Computed values

Within r2SCAN+rVV10, silver bismuth tetraiodide (AgBiI4) (space group P2/m, no. 10) is found to have an atomic volume of 37.8 A^3/atom.

Ruddlesden-Popper Cr2O7Sr3 was studied in GGA-PBE, where its atomic volume equals 12.4 A^3/atom.

Within r2SCAN meta-GGA, Y2Mg4Ga2Si (space group Pm) is found to have a magnetic moment of 0.00 μB/atom.

CoFeNiO4 (space group Imma, no. 74) was studied in r2SCAN+U, where its absolute spin polarisation at the Fermi level equals 100 % and its E(lowest non-FM order) − E(FM) equals -222 meV per magnetic atom.

Within GGA-PBE, GeIrLa (space group P63/mmc, no. 194) is found to have a magnetic moment of 0.00 μB/atom.

Within HSE06 hybrid DFT, FeF3 (space group R-3) is found to have a spin-alignment-induced bandgap narrowing in HSE06 of 0.41 eV and a FM-state bandgap (HSE06) of 4.79 eV.

Within r2SCAN meta-GGA, AlRe3Sc2 (space group P63/mmc, no. 194) is found to have an enthalpy of formation of -0.44 eV/atom.

KLaTe2 (space group P63/mmc, no. 194) was studied in GGA-PBE, where its enthalpy of formation equals -1.49 eV/atom.

Ga2H7Na (space group R-3c, no. 167) was studied in r2SCAN meta-GGA, where its atomic volume equals 16.0 A^3/atom.

Within r2SCAN meta-GGA, NiO4Rb3 (space group I-42m, no. 121) is found to have a largest site-resolved magnetic moment of 0.62 μ_B and a J_s of 0.07 T.

double perovskite Ba2MnMoO6 (space group Fm-3m) was studied in r2SCAN meta-GGA, where its min(donor d weight at VB edge, acceptor d weight at CB edge) equals 57 %.

Be2CsF5 (space group P4132, no. 213) was studied in r2SCAN0, where its theoretical band gap equals 10.85 eV.

FeO5RbRe (space group C2/m, no. 12) was studied in r2SCAN+U, where its largest site-resolved magnetic moment equals 3.71 μ_B, its J_s equals 0.00 T and its E(lowest non-FM order) − E(FM) equals -25 meV per magnetic atom.

ScRh3B (space group Pmm2) was studied in r2SCAN meta-GGA (remark: the magnetic order is undecided), where its largest site-resolved magnetic moment equals 1.08 μ_B, its J_s equals 0.08 T and its absolute spin polarisation at the Fermi level equals 7 %.

Within LAK, P3Rb2 (space group Fmmm, no. 69) is found to have a calculated density of 2.74 g/cc and an energy above the lowest-energy combination of other phases of -56 meV/atom.

Within a fit to the RPA's screening (on r2SCAN's bands), AsLi7O10Si2 (space group Cm, no. 8) is found to have an inverse screening length of 1.39 Å⁻¹.

Experiment gives CuAlO2 (R-3m) a density of 5.06 g/cm³ (delafossite). delafossite copper aluminum oxide (space group R-3m, no. 166) was studied in HSE06 hybrid DFT, where its theoretical minimum direct energy gap equals 4.00 eV, its calculated density equals 5.11 g/cc and its energy above the lowest-energy combination of other phases equals -35 meV/atom.

Within GGA-PBE, Rh9Te (space group P4/nmm) (no spin) is found to have an atomic volume of 16.3 A^3/atom.

CrRh2VO6 (space group R3) was studied in r2SCAN meta-GGA, where its theoretical band gap equals 0.77 eV.

Fe6NiPd (space group R-3m, no. 166) was studied in r2SCAN meta-GGA, where its magnetic moment equals 2.33 μB/atom.

Within r2SCAN+rVV10, CdTe2Tl2 (space group Ibam, no. 72) is found to have an atomic volume of 35.0 A^3/atom.

12R-CrCs2F6Na was studied in r2SCAN meta-GGA, where its calculated density equals 4.46 g/cc, its energy above the lowest-energy combination of other phases equals -42 meV/atom and its cohesive energy (E_coh) equals 4.28 eV/atom.

IrMn2O6Ti (space group R3, no. 146) was studied in r2SCAN+U, where its calculated density equals 6.76 g/cc, its energy above the lowest-energy combination of other phases equals 95 meV/atom and its D(E_F) equals 0.31 per eV per atom.

Within r2SCAN meta-GGA, TaVRe2 (space group Fm-3m) is found to have an enthalpy of formation of -0.41 eV/atom.

triniobium octabromide (Nb3Br8) (space group P3m1, no. 156) was studied in r2SCAN+D4, where its magnetic moment equals 0.00 μB/atom.

Within r2SCAN meta-GGA, TiNiGe (space group P63mc) (no spin) is found to have a bulk modulus B of 157 GPa.

Within r2SCAN+U, Fe2MoO6 (space group C2, no. 5) is found to have an enthalpy of formation of -1.67 eV/atom.

AlCu3S4 (space group I-42m, no. 121) was studied in r2SCAN+rVV10, where its calculated density equals 4.06 g/cc, its energy above the lowest-energy combination of other phases equals 5 meV/atom, its cohesive energy (E_coh) equals 4.18 eV/atom and its D(E_F) equals 0.78 per eV per atom.

Within r2SCAN+U, Mn3O8Ti3 (space group Imm2, no. 44) is found to have a largest site-resolved magnetic moment of 4.17 μ_B, a J_s of 0.00 T and an E(lowest non-FM order) − E(FM) of -37.4 meV per magnetic atom.

When Mn2P (hexagonal, P-62m) is measured, the ordered moment is 0.02 μB (for Mn, 4.2 K, Mn I site). Mn2P (space group P4/nmm) was studied in r2SCAN+rVV10, where its largest site-resolved magnetic moment equals 3.40 μ_B, its J_s equals 0.00 T, its absolute spin polarisation at the Fermi level equals 0.0 % and its E(lowest non-FM order) − E(FM) equals -85 meV per magnetic atom.

Within r2SCAN+rVV10, NaMnSb (space group P4/nmm) is found to have an enthalpy of formation of -0.49 eV/atom.

K2Ni2O9Te3 (space group R3m, no. 160) was studied in r2SCAN+U, where its theoretical minimum direct energy gap equals 3.45 eV.